Computed values

Calculations on a 5-layer stack of WS2 in AbA BcB CaC BcB CaC stacking (bottom-up stacking notation, uppercase anions) with r2SCAN+rVV10 (remark: not checked against measurements) yield a calculated band gap of 1.25 eV. With transition-state theory on HSE06-D3(BJ)//r2SCAN+rVV10, we obtain for N,N-dimethylaniline adsorbed on a-Si3N4 surface bearing 4.3 NH2 groups and 4.3 NH groups per nm² (cell footprint 1.16 nm²) (remark: not checked against measurements; one patch of a glass that a learned potential made; the reference surface relaxed to a lower form; the slab has a lower form) an Arrhenius E_des for intact molecular desorption at 250 °C of 0.78 eV, a common logarithm of k_des in s⁻¹ for the molecularly adsorbed species leaving intact at 150 °C of 8.1, a common logarithm of k_des in s⁻¹ for the molecularly adsorbed species leaving intact at 250 °C of 9.9, a common logarithm of k_des in s⁻¹ for the molecularly adsorbed species leaving intact at 350 °C of 11.1 and a common logarithm of k_des in s⁻¹ for the molecularly adsorbed species leaving intact at 450 °C of 12.0. With PBEsol, we obtain for Sc3OsC4 [C2/m] (r2SCAN structure, axes b < c < a) a ρ_0λ from the directionally averaged conductivity in the constant-mean-free-path approximation of 24.2 ×10⁻¹⁶ Ω m². Calculations on hexagonal Mg2Ni (at the r2SCAN equilibrium geometry) with LAK + Boltzmann transport with a constant mean free path (remark: not checked against measurements) yield a transverse orbital magnetoresistance Δρ/ρ at Bλ = 100 T nm (averaged over three axes) of 7.0 %, a transverse orbital magnetoresistance Δρ/ρ at Bλ = 1000 T nm (averaged over three axes) of 140 %, an orbital contribution to the longitudinal magnetoresistance at Bλ = 100 T nm, averaged over x, y and z of 4.0 % and an orbital contribution to the longitudinal magnetoresistance at Bλ = 1000 T nm, averaged over x, y and z of 54 %. Calculations on HfBe5 [P6/mmm] (at the r2SCAN equilibrium geometry) with r2SCAN + SOC + Boltzmann transport with a constant mean free path (remark: the same calculation in r2SCAN missed its lab check) yield an apparent carrier density 1/(e·abs(⟨R_H⟩)) at 295 K of 1.13 ×10²² cm⁻³ and a carrier Hall mobility normalised to a mean free path of 1 nm at 295 K of 2.98 cm2/V·s. With HSE06+D3(BJ)//r2SCAN+rVV10, we obtain for a 2-atom Ir cluster on bare hexagonal La2O3(0001) (most stable structure found, including reactions with the surface) (remark: the same calculation in r2SCAN+rVV10 missed its lab check; may include a change of the surface itself; it reacts with the surface, and a lower structure may well be missing) an energy released per atom when isolated adatoms aggregate into the cluster (positive if exothermic) of 0.96 eV and a mean adsorption energy per atom relative to free atoms (positive = exothermic) of 3.84 eV. With ωB97M-V//ωB97X-D3(BJ), we obtain for the gas-phase dissociation Se(iPr)2⁺ → Se(iPr) + iPr⁺ (remark: not checked against measurements) a ΔE_diss(0 K) of 1.90 eV. With rev-vdW-DF2, we obtain for *SiBr3CH3 → *SiBr3 + *CH3 on the Si-terminated (111) facet of C54-TiSi2 (remark: this method missed its lab check) a forward barrier E_a,fwd, referenced to the adsorbed reactant of 1.93 eV and an E_a,app (from the gas-phase reactant) of 1.46 eV. With r2SCAN+rVV10 on r2SCAN geometries, we obtain for one impact of a neutral 25 eV H atom on (2×1)-reconstructed silicon (100) surface with one fluorine atom bonded to each dimer atom (incident along the normal, on a line that passes 1.31 Å from Si 2.5 Å below the top and 0.63 Å from Si 3.9 Å below the top, slab at 0 K, at the moment of the greatest force on the projectile) (remark: not checked against measurements; one trajectory, not a mean) a potential energy relative to the slab at rest and the projectile at infinity of 18.44 eV. With PBE0-D3(BJ)//ωB97X-D3(BJ), we obtain for the gas-phase dissociative ionization e⁻ + SiMe3(dmae) → SiMe2(dmae)⁺ + CH3 + 2 e⁻ (dmae: 2-dimethylaminoethoxo) (remark: not checked against measurements) a 0 K thermochemical threshold energy of 7.66 eV. With r2SCAN+rVV10, we obtain for the reaction Si-CH3 + H2 → Si-H + CH4 of one molecule with one Si-CH3 bond in porous organosilicate glass (SiCOH) with two methyl groups to three Si (modelled as Si27C18O45H54) (at one 1.84 Å bond picked for a low transition state, with the attacked Si bonded to 3 O and 1 C, and the leaving C to 3 H and 1 Si at angles of 110°, 111° and 111° to the bond) (remark: this method missed its lab check on reaction energies; the glass is a bond-switching model) a reaction energy E_rxn (w.r.t. the isolated molecule and bare glass, by-product outgassed, negative if downhill) of -0.06 eV. Calculations on the gas-phase reaction BH2(OiPr) → BH2(OH) + propene with PBE0-D3(BJ) (remark: not checked against measurements) yield a reaction enthalpy at 298 K of 77.3 kJ/mol and a ΔS(298 K, 1 bar) for the reaction of 170 J/(mol K). Calculations on fluorine substituting for oxygen in amorphous indium gallium oxide with In:Ga = 3:1 (site mean) with HISS (remark: a learned potential made the glass; not checked against measurements; the sites that gave a value needn't be typical) yield a ΔE for filling V_O with ½F2 (q = 0 → +1, E_F = E_CBM, negative if favorable) of -4.75 eV. With ωB97M-V/SMD//B3LYP-D4 with no outer waters, we obtain for the reaction [In(H2O)6]³⁺ + C2H3O2⁻ ⇌ [In(C2H3O2)(H2O)5]²⁺ + H2O in aqueous solution (ligand, in any protonation state: acetate) (remark: this method missed its lab check; the method's mean absolute error on like measurements is 8.1 log units) a log10 of the association constant at 25 °C of 12.7 and a ΔG° of reaction at 25 °C of -72.7 kJ/mol. With RPBE at r2SCAN's lattice, we obtain for a pair made of a native carbon interstitial and the nitrogen interstitial in 4H-carborundum [P6_3mc] (4H polytype, -1 charge state, C1 symmetry) a nitrogen–carbon bond distance in the defect center of 1.454 Å and an average C–C bond length over 2 bonds to the defect C of 1.530 Å. With r²SCAN, we obtain for selenium replacing oxygen in α-quartz silicon(IV) oxide a d_NN(Se–O) at q = +2 of 1.94 Å, a displacement of Se from the lattice site in charge state +2 of 1.09 Å, a d_NN(Se–Si) at q = +1 of 2.28 Å, a displacement of Se from the lattice site in charge state +1 of 0.75 Å, a d_NN(Se–Si) at q = 0 of 2.17 Å and a displacement of Se from the lattice site in charge state 0 of 0.71 Å.